DFT-HSE06 gives a germanium vacancy close to the Ge(001)/GeO2 interface (0.1 Å into the amorphous GeO2 from interface 2, at a site bonded to 1 Ge + 3 O) (remark: one site in one model; the carrier is trapped on other atoms nearby; this method missed its lab check) an isotropic Ge-73 hyperfine coupling of the atom with the most spin (charge state +1) of -201.2 MHz.

DFT-HSE06 gives H interstitial near the Ge(001) interface with Al2O3 (7.0 Å into the Ge from interface 2, the lower (001) face of Ge against Al2O3, bonded to 2 Ge at charge +1, bonded to 1 Ge at charge -1) (remark: one site in one model; this method missed its lab check) an isotropic Ge-73 hyperfine coupling of the atom with the most spin (charge state 0) of -73.6 MHz.